Simulation summary

Ca3Pd2 (P4/mbm), (101) facet, slab thickness = 14.5 Å / r2SCAN meta-GGA / electron work function: 2.92 eV
V3Ru2Fe2, (0001) film, with a thickness of about 12 Å, orientation given in the ordered crystal's own axes / r2SCAN meta-GGA (remark: doubtful) / electron work function: 4.25 eV